Calculated properties

Within DFT-PBE, orthorhombic HfMoSi(001) surface (space group No. 62) (8.2 Å thick) is found to have a mean NN distance of 2.582 Å, a slab thickness between the outermost nuclei of 6.516 Å and a shortest interatomic distance d_min of 2.496 Å.